Calculated properties

BN, struck N lattice atom, hexagonal BN structure, bonded to 3 B, 192-atom cell at 0 K, at r2SCAN+rVV10's lattice, kicked about 3° off [10-10], 57° from pointing at a bonded neighbour, on a line that passes 0.1 Å from the B atom 2.9 Å ahead, one trajectory after a recoil of 32.6 eV
functional: HSE06 on r2SCAN geometries
remark: not checked against measurements
energy stored in the relaxed damage: 10.32 eV

amorphous Al2O3 on an amorphous SiO2 substrate, O atom (bonded to 1 O at 1.48 Å and 2 Al at 1.86 to 2.08 Å; 2.8 Å from the defect's centre; 0.5 Å into the amorphous Al2O3 from the interface) at interstitial O (charge 0; 0.4 Å into the amorphous SiO2 from the interface) in a stack
functional: hybrid DFT (HSE06)
remark: one small model of the interface; includes a wider rearrangement of the stack; atoms move off their sites; a lower structure may be missing
intrinsic-atomic-orbital (IAO) charge of O (ground state): -0.45 e